[HSE] rhombohedral LaAlO3 [R-3c], Au incorporated on the La sublattice (AuLa): distance from the Au atom to its nearest neighbour, O (charge -3) = 2.73 Å, displacement of the Au atom from the lattice site (charge -3) = 0.02 Å, distance from the Au atom to its nearest neighbour, O (charge -4) = 2.82 Å, displacement of the Au atom from the lattice site (charge -4) = 0.02 Å
[HSE] paratellurite (TeO2), Au on Te's site: distance from the Au atom to its nearest neighbour, O (charge -3) = 2.03 Å, displacement of the Au atom from the lattice site (charge -3) = 0.95 Å, distance from the Au atom to its nearest neighbour, O (charge -5) = 2.11 Å, displacement of the Au atom from the lattice site (charge -5) = 0.88 Å
[r²SCAN] B-Nb2O5 [C2/c], Au incorporated on the Nb sublattice (AuNb): distance from the Au atom to its nearest neighbour, O (charge +4) = 1.91 Å, displacement of the Au atom from the lattice site (charge +4) = 0.34 Å, distance from the Au atom to its nearest neighbour, O (charge +3) = 1.96 Å, displacement of the Au atom from the lattice site (charge +3) = 0.31 Å, distance from the Au atom to its nearest neighbour, O (charge -2) = 1.96 Å, displacement of the Au atom from the lattice site (charge -2) = 0.17 Å